DFT results

- NbPdSi(210) [Pnma, No. 62]: DFT-LDA surface energy σ 2.2 J/m^2